crystal & symmetry & system & theory & result \\
\hline
half-Heusler ScNiBi & - & temperature: 300, carriers: electrons, doping: 19 & r2SCAN & mobility of electrons at 300 K by AMSET along the second-best axis 159 cm²/(V s); conductivity with 10¹⁹ electrons per cm³ at 300 K by AMSET 174 S/cm; electrons' deformation potential 0.7 eV; electronic permittivity, as AMSET was given it 19.5; static permittivity, as AMSET was given it 23.6 \\
monoclinic La$_3$ONS$_2$ & No. 12 & - & r2SCAN & share of the lattice thermal conductivity that is tunnelling between modes at 300 K by the Boltzmann equation in r2SCAN 4 %; share of the heat-carrying phonons' scattering that is by four-phonon collisions at 300 K by the Boltzmann equation in r2SCAN 7 % \\
half-Heusler YAuSn & F-43m & - & r2SCAN & density 8.95 g/cm³; energy above competing phases -176 meV/atom; cohesive energy 4.56 eV/atom \\
hexagonal YbCd$_3$ & No. 194 & - & BEEF-vdW & volume 25.7 Å³ per atom \\
CaPb4(PO4)3(OH) & P63 & - & r2SCAN & volume 13.8 Å³ per atom \\
Sr4As2O & I4/mmm & - & PBEsol & formation energy -1.65 eV per atom \\
YPtIn & P-62m & - & r2SCAN & magnetic moment 0.00 μB per atom \\
Au3TaTe4 & P-43m & temperature: 300, bands: hse06, carriers: electrons, doping: 19 & strained cells' levels (r²SCAN, without spin-orbit coupling) & electrons' deformation potential 2.1 eV \\
antiperovskite Sc$_3$InC & No. 221 & - & r2SCAN & width of the hyperbolic range of photon energy 0.00 eV; chroma C* 9; lightness L* 74; redness a* -1; yellowness b* -9; share of sunlight that a flat surface absorbs 54 % \\
orthorhombic NaCdVO$_4$ & No. 63 & - & r2SCAN & electronic permittivity 3.63; lowest optical vibration at Γ 59 cm⁻¹; highest vibration at Γ, with the longitudinal shift 960 cm⁻¹; lowest polar vibration 59 cm⁻¹; static birefringence 2.46 \\
tetragonal Pb$_4$SnSe$_5$ & No. 87 & - & r²SCAN+rVV10 & density 7.81 g/cm³; energy above competing phases 12 meV/atom; cohesive energy 3.56 eV/atom \\
In2AsSeI & P3m1 & - & r²SCAN+rVV10 & theoretical band gap 0.08 eV \\
BiIrTe & Pca21 & - & r2SCAN & hole mass in the heaviest direction 0.49 mₑ; holes' distance to the next band at their edge 0.68 eV; electrons' least distance to the next band, among the states near their edge 0.00 eV; holes' least distance to the next band, among the states near their edge 0.32 eV; complexity factor of the electrons in r2SCAN 2.5 \\
orthorhombic Au$_2$TlP$_2$ & No. 63 & - & r²SCAN+rVV10, for the best-conducting or the mean polarisation & energy of the lowest plasmon for the best-conducting or the mean polarisation 11.71 eV \\
Tl2Mg3Te4 & Pm & - & r²SCAN+rVV10 & formation energy -0.73 eV per atom \\
trigonal SrBeSbH & No. 156 & - & HSE06 & theoretical least direct gap 2.76 eV \\